DFT results

LaCu2 [P6/mmm], (11-20) surface, 8.5 Å film
functional: DFT-PBEsol
density of states N(E) averaged over approximately EF ± 0.2 eV: 0.852 states/eV per atom

B3N2P [P3m1, No. 156]
functional: GFN1-xTB (tight binding)
density of states N(E) averaged over approximately EF ± 0.4 eV: 0.000 states/eV per atom

SnSiTe [P4/nmm, No. 129], Se substituting for Te (Se_Te), substituted fraction x = 1/8
functional: DFT (LDA)
density of states N(E) averaged over approximately EF ± 0.4 eV: 0.397 states/eV per atom

GeSb2Se4 [R3m, No. 160], atomically thin sheet, 1L
functional: DFT (LDA)
remark: doubtful
E_vac − E_CBM: 5.0 eV

Ga7AlN2P6 [R3m, No. 160], Zn substituting for Ga (Zn_Ga) (site 2 of 7), dopant: Zn, 14.3%
functional: DFT-r2SCAN
calculated electronic gap between occupied and empty levels: 0.000 eV

pyrite-type NiAs2 [Pa-3], (001) surface, 5.8 Å film
functional: DFT-PBE
remark: doubtful
electron work function: 4.7 eV

ordered AlSe0.5S0.5 [P-3m1, No. 164]
functional: DFT (LDA)
calculated minimum direct band gap: 2.258 eV

In5NP3As [Imm2], (010) surface, 8.2 Å film
functional: DFT (LDA)
remark: doubtful: it includes the strain energy of another functional's geometry
surface energy: 0.7 J/m²

BaSr3F4I4 [I4mm, No. 107]
functional: DFT-PBE
formation energy per atom: -2.9 eV/atom

cadmoselite (CdSe), I substituting for Se (I_Se), dopant: I, 25%
functional: DFT-HSE06
calculated largest energy gap near the Fermi level: 0.767 eV
calculated electronic gap between occupied and empty levels: 0.000 eV
lab value: undoped CdSe (wurtzite, P63mc): band gap 1.73 eV (at Γ)

AuIn2 [Fm-3m], (111) surface, 7.5 Å film
functional: PBE+D3(BJ)
density of states N(E) averaged over approximately EF ± 0.2 eV: 0.433 states/eV per atom

seifertite (SiO2) [Pbcn, No. 60], neutral missing Si atom (V_Si), cell size N_atoms = 24
functional: DFT-PBE
calculated largest energy gap near the Fermi level: 5.123 eV
calculated electronic gap between occupied and empty levels: 0.000 eV
lab value: undoped SiO2 (quartz, P3121): band gap 9.0 eV (approximate)

TiNb2N3 [P21/m, No. 11], Bi substituting for Ti (Bi_Ti), substituted fraction x = 1/4
functional: r²SCAN+D3(BJ)
density of states N(E) averaged over approximately EF ± 0.4 eV: 0.330 states/eV per atom

Mn9Ag2IrN3 [P-3m1, No. 164]
functional: SevenNet-l3i5 (machine-learned potential)
formation energy per atom: -0.2 eV/atom

Au2CuSn [P4mm, No. 99], (110) slab, 7.5 Å slab
functional: DFT-r2SCAN
density of states N(E) averaged over approximately EF ± 0.2 eV: 0.343 states/eV per atom

CoCu3 [Pmmm, No. 47], (110) slab, 4.1 Å slab
functional: DFT-PBEsol
total magnetic moment per atom: 0.4 μB/atom